compound & symmetry & system & functional & remark & result \\
\hline
Pt5Cr & Amm2 & Ni incorporated on the Cr sublattice (NiCr), 1 in 6 & DFT-PBEsol & doubtful & cell spin magnetic moment 0.851 Bohr magnetons \\
alpha-V2O5 & - & As incorporated on the O sublattice (As_{O}) (2-fold site), 1 in 20 & DFT (r2SCAN) & - & cell spin magnetic moment 5 Bohr magnetons; largest on-site spin moment 1.009 Bohr magnetons \\
In3PAs2 & Cm & neutral In vacancy defect (VIn) (site 5 of 6), 36-atom cell & DFT (LDA) & doubtful: the moment doesn't fit the electron count, so bands are partly filled on this k-mesh & cell spin magnetic moment 1.174 Bohr magnetons; largest on-site spin moment 0.335 Bohr magnetons \\
ZnMg2SSe2 & Cmc2_1 & Sb incorporated on the Se sublattice (SbSe), 1 in 16 & DFT-PBEsol & - & cell spin magnetic moment 1 Bohr magnetons; largest on-site spin moment 0.264 Bohr magnetons \\
SrNi2As2O8 & R-3 & Cl substituting for O (4-fold site), 1 in 32 & DFT (r2SCAN) & - & cell spin magnetic moment 15 Bohr magnetons; largest on-site spin moment 1.691 Bohr magnetons \\
FeLa2BaS5 & I4/mcm & neutral Ba vacancy defect (VBa), 36-atom cell & DFT-PBEsol & doubtful: it relaxed to a cell whose proportions differ from the given one's by over 8% & cell spin magnetic moment 18 Bohr magnetons; largest on-site spin moment 3.179 Bohr magnetons \\
Al4GaP4As & Cm & neutral P vacancy defect (VP) (site 1 of 4), 30-atom cell & DFT (LDA) & doubtful & cell spin magnetic moment 0.001 Bohr magnetons; largest on-site spin moment 0.000 Bohr magnetons \\
Fe2CuAgO4 & P-6m2 & neutral O vacancy defect (VO) (3-fold site), 32-atom cell & r2SCANh & - & cell spin magnetic moment 34 Bohr magnetons; largest on-site spin moment 4.185 Bohr magnetons \\
Zn2CdMg3Se6 & Cm & neutral Mg vacancy defect (VMg) (site 3 of 3), 36-atom cell & PBEsol+D3(BJ) & doubtful: the moment doesn't fit the electron count, so bands are partly filled on this k-mesh & cell spin magnetic moment 1.516 Bohr magnetons; largest on-site spin moment 0.161 Bohr magnetons \\
CsCl-type TiBe & - & Cu incorporated on the Ti sublattice (CuTi), 1 in 32 & SOGGA11 & doubtful & cell spin magnetic moment 0.165 Bohr magnetons; largest on-site spin moment 0.011 Bohr magnetons \\
Ga2InP3 & P2 & neutral P vacancy defect (VP) (next to 3 Ga and 1 In), 24-atom cell & DFT-PBEsol & doubtful & cell spin magnetic moment 0.333 Bohr magnetons; largest on-site spin moment 0.039 Bohr magnetons \\
TiZr2GeO8 & I-4 & neutral Zr self-interstitial (Zr_{i}), 24-atom cell & AM05 & - & cell spin magnetic moment 0.000 Bohr magnetons \\